Computed values

monoclinic Si2GeN4 (P21/m, No. 11), oxygen atom occupying a nitrogen lattice site (ON) (site 4 of 4), 1/16 substitution; LDA; M_tot per cell 0.999 μB; largest on-site spin moment 0.322 μB
trigonal ordered Mg0.5Zn0.5S0.25Se0.75 (P3m1, No. 156), aluminum atom occupying a zinc lattice site (AlZn) (next to 4 Se), 12.5% Al doping; r²SCAN (remark: doubtful: the moment doesn't fit the electron count, so bands are partly filled on this k-mesh); M_tot per cell 0.558 μB; largest on-site spin moment 0.045 μB
tetragonal ordered GaP0.25As0.75 (I-42m, No. 121), neutral missing phosphorus atom (VP), supercell of 32 atoms; GGA-PBE (remark: doubtful); M_tot per cell 0.001 μB; largest on-site spin moment 0.000 μB
monoclinic H2FeSO5 (C2/c, No. 15), chlorine atom occupying an oxygen lattice site (ClO) (4-fold site), 1/20 substitution; LDA; M_tot per cell 15 μB; largest on-site spin moment 3.418 μB
trigonal ordered In0.5Al0.5N (P3m1, No. 156), neutral missing nitrogen atom (VN) (next to 4 In), supercell of 32 atoms; GGA-PBE (remark: doubtful: the moment doesn't fit the electron count, so bands are partly filled on this k-mesh); M_tot per cell 0.562 μB; largest on-site spin moment 0.135 μB
zinc-blende InAs (F-43m), neutral As vacancy, 32-atom cell; GGA-PBE (remark: doubtful); M_tot per cell 0.346 μB; largest on-site spin moment 0.013 μB
Sr2LaRuO6 (R-3), neutral O vacancy, 30-atom cell; GGA-PBEsol (remark: not the ground state); M_tot per cell 5 μB; largest on-site spin moment 1.208 μB
tetragonal MgGeP2 (magnesium germanium diphosphide) (I-42d, No. 122), neutral missing phosphorus atom (VP), supercell of 32 atoms; r²SCAN+D3(BJ); M_tot per cell 0.998 μB; largest on-site spin moment 0.126 μB
orthorhombic ordered K0.75Li0.25Ge (Pnma, No. 62), strontium atom occupying a potassium lattice site (SrK) (16-fold site), 1/12 substitution; GGA-PBE (remark: doubtful); M_tot per cell 0.495 μB; largest on-site spin moment 0.098 μB
orthorhombic tridymite (silicon(IV) oxide) (C2221, No. 20), neutral missing silicon atom (VSi), supercell of 36 atoms; GGA-PBE; M_tot per cell 2 μB; largest on-site spin moment 0.839 μB
α-manganous sulfate, neutral sulfur self-interstitial (S_{i}), supercell of 36 atoms; GGA-PBE; M_tot per cell 30 μB; largest on-site spin moment 4.528 μB
hexagonal MgRbBO3 (P63/mmc, No. 194), neutral missing rubidium atom (VRb), supercell of 36 atoms; mBJ (remark: doubtful: the moment doesn't fit the electron count, so bands are partly filled on this k-mesh); M_tot per cell 0.782 μB; largest on-site spin moment 0.106 μB
K3TaO8 (I-42m), neutral K vacancy (4-fold site), 24-atom cell; r²SCAN+rVV10; M_tot per cell 1 μB; largest on-site spin moment 0.108 μB
orthorhombic ordered AlSeCl0.5Br0.5 (Pmm2, No. 25), antimony atom occupying a selenium lattice site (SbSe) (site 1 of 2), doped with 12.5% antimony, biaxially strained by -1.2% in the ordered crystal's own (001) plane; PBE+D3(BJ) (remark: doubtful: the moment doesn't fit the electron count, so bands are partly filled on this k-mesh); M_tot per cell 0.556 μB; largest on-site spin moment 0.097 μB
GeSi2O6 (C2), Al substituting for Si, 25% Al; AM05; M_tot per cell 1 μB; largest on-site spin moment 0.231 μB
CaH2O2, fluorine atom occupying an oxygen lattice site (FO) in a sheet, 12.5% F doping; WC; M_tot per cell 1 μB; largest on-site spin moment 0.850 μB
GaTe (gallium monotelluride), neutral tellurium-on-gallium antisite (TeGa) (site 2 of 3) in a sheet, supercell of 36 atoms; GGA-PBE; M_tot per cell 1 μB; largest on-site spin moment 0.373 μB
cadmium selenochromite spinel, titanium atom occupying a chromium lattice site (TiCr), 25% Ti doping; MS2; M_tot per cell 10 μB; largest on-site spin moment 2.822 μB
trigonal ordered Mg0.5Zn0.5O (P3m1, No. 156), silver atom occupying a zinc lattice site (AgZn), 1/9 substitution; vdW-DF-cx; M_tot per cell 1 μB; largest on-site spin moment 0.272 μB
rhombohedral Al3ScO6 (R3, No. 146), neutral missing aluminum atom (VAl) (site 3 of 3), supercell of 40 atoms; LDA; M_tot per cell 2.998 μB; largest on-site spin moment 0.276 μB
alpha-Al2O3 (R-3c), Ti substituting for Al, 1 in 16; LDA; M_tot per cell 1 μB; largest on-site spin moment 0.987 μB
anatase TiO2 (I41/amd), neutral Ti vacancy, 30-atom cell; GGA-PBEsol; M_tot per cell 4 μB; largest on-site spin moment 0.457 μB
trigonal AlGa5N6 (P31m, No. 157), neutral aluminum self-interstitial (Al_{i}), supercell of 36 atoms; GGA-PBE; M_tot per cell 0.926 μB; largest on-site spin moment 0.184 μB
tetragonal ordered Cs0.25K0.5Rb0.25I0.5Br0.5 (I-4m2, No. 119), neutral missing potassium atom (VK) (next to 4 Br and 2 I), supercell of 32 atoms; GGA-PBEsol (remark: doubtful: the moment doesn't fit the electron count, so bands are partly filled on this k-mesh); M_tot per cell 0.836 μB; largest on-site spin moment 0.129 μB
trigonal PdCs2C2 (P-3m1, No. 164), gallium atom occupying a carbon lattice site (GaC), 1/12 substitution; r²SCAN+D3(BJ); M_tot per cell 1 μB; largest on-site spin moment 0.270 μB
GaGeTe (gallium germanium telluride), neutral missing gallium atom (VGa) in a sheet, supercell of 24 atoms; GGA-PBE (remark: doubtful); M_tot per cell 0.333 μB; largest on-site spin moment 0.064 μB
CrSiTe3 (R-3), Sb substituting for Cr, 1 in 6; LDA; M_tot per cell 15 μB; largest on-site spin moment 3.522 μB
trigonal ordered CdS0.75Se0.25 (P3m1, No. 156), phosphorus atom occupying a selenium lattice site (PSe), 25% P doping; r²SCAN (remark: doubtful: the moment doesn't fit the electron count, so bands are partly filled on this k-mesh); M_tot per cell 0.778 μB; largest on-site spin moment 0.240 μB
rhombohedral ordered LiTa0.5Nb0.5O3 (R3, No. 146), hafnium atom occupying a tantalum lattice site (HfTa), 1/4 substitution; LAK; M_tot per cell 1 μB; largest on-site spin moment 0.152 μB
rhombohedral ordered ZnGa0.5Al1.5O4 (R-3m, No. 166), copper atom occupying a zinc lattice site (CuZn), 1/4 substitution; SCAN; M_tot per cell 1 μB; largest on-site spin moment 0.686 μB
Ga4AlPAs4 (P1), neutral Ga vacancy (site 3 of 4), 30-atom cell; PW91; M_tot per cell 0.971 μB; largest on-site spin moment 0.090 μB
monoclinic Ti2HfBa3O9 (Cm, No. 8), neutral missing oxygen atom (VO) (site 1 of 6), supercell of 30 atoms; GGA-PBEsol (remark: doubtful: the moment doesn't fit the electron count, so bands are partly filled on this k-mesh); M_tot per cell 0.783 μB; largest on-site spin moment 0.116 μB